r²SCAN+rVV10 predicts that ZrNBr (R-3m) has a ρ_calc of 5.48 g/cc, a decomposition energy (negative if stable) of -190 meV/atom and a cohesive energy of 6.03 eV atom⁻¹.
r²SCAN+rVV10 gives LuVO3 (Pnma) a ρ_calc of 8.43 g/cc and a cohesive energy of 6.95 eV atom⁻¹.
r²SCAN+rVV10 predicts that rhombohedral TlNi₃GeS₂ (R-3m) has a formation energy per atom of -0.30 eV atom⁻¹.
r²SCAN+rVV10 gives half-Heusler FeTaSb a G of 101 GPa and a Young's modulus E of 259 GPa.
DFT-r2SCAN predicts that monoclinic Fe₆Li₄O₁₁ (P2₁) has a formation energy per atom of -1.84 eV atom⁻¹.
DFT-r2SCAN gives tetragonal AgGdLi₈ (P4/mmm) an atomic volume of 21.3 Å³ per atom.
DFT-r2SCAN gives monoclinic sodium beryllium borate fluoride (C2) a formation energy per atom of -2.97 eV atom⁻¹.
r²SCAN+U predicts that cubic MnNa₆Cl₈ (Fm-3m) has a transport spin polarization for the optimal current direction of 0.0 %, a maximum altermagnetic spin splitting of 0.00 eV and a mean altermagnetic band splitting of 0.000 eV.
r²SCAN+rVV10 gives monoclinic SnRa₂Cs₄As₄ (Cc) a formation energy per atom of -0.81 eV atom⁻¹.
DFT-HSE06 gives BaCaCdP2 (Cmc21) a theoretical electronic band gap of 1.64 eV.
DFT-HSE06 gives orthorhombic Fe₂CsTeSe₂ (Cmcm) a theoretical smallest direct band-gap energy E_g,dir of 1.93 eV.
DFT-HSE06 gives SrAgAs (P63/mmc) a magnetic moment of 0.00 μB/atom.
r²SCAN+U gives orthorhombic FeCuLaSrO₅ (Pmmm) a theoretical smallest direct band-gap energy E_g,dir of 1.35 eV.
DFT-r2SCAN predicts that orthorhombic dilithium metasilicate (Aem2) has a G of 58 GPa and a Young's modulus E of 142 GPa.
r²SCAN+U gives tetragonal FeMnO₄ (I4₁md) a maximum atomic magnetic moment μ_max of 3.36 μ_B, a μ_0M of 0.20 T and a magnetic energy difference ΔE = E_other − E_FM (lowest-energy other order) of -29 meV per magnetic atom.
DFT-HSE06 predicts that rhombohedral Sc₂MgK₂S₅ (R3m) has a theoretical electronic band gap of 2.43 eV.